Simulation summary

Compound & Space group & Method & Remark & Highest phonon wavenumber at q = 0 (without LO–TO splitting) [cm^-1] \\
\hline
Hg2SSe & P3m1 & PET-MAD-S 1.6 (machine-learned potential) & without LO-TO splitting & 238 \\
Pd4Au3Ag2In3 & Imm2 & DFT (PBE) & without LO-TO splitting & 160 \\
Sc3In2AlN6 & C2/m & DFT (PBE) & without LO-TO splitting & 630 \\
In2SSe2 & Cm & PET-OMAD-S+D3(BJ) (machine-learned potential) & without LO-TO splitting & 297 \\
Bi2InSbTe6 & Cm & PET-OMAD-S+D3(BJ) (machine-learned potential) & without LO-TO splitting & 153 \\
L10 NiPd & - & DFT (PBEsol) & without LO-TO splitting & 257 \\
InAl4 & I4/mmm & PET-OMat-S (machine-learned potential) & without LO-TO splitting & 280 \\
HfNbN2 & P-6m2 & DFT (PBE) & without LO-TO splitting & 624 \\
Bi2Sb4Se6Te3 & C2/m & DFT (LDA) & without LO-TO splitting & 185 \\
ScZnAlO4 & R3m & MACE-MPA-0 (machine-learned potential) & without LO-TO splitting & 665 \\
MnFe2Ni3 & Pmmm & MEAM (force field) & without LO-TO splitting & 267 \\
GeSi2C2Sn & Cm & SevenNet-0 (machine-learned potential) & doubtful: it relaxed to a cell whose proportions differ from the given one's by over 8%; without LO-TO splitting & 757 \\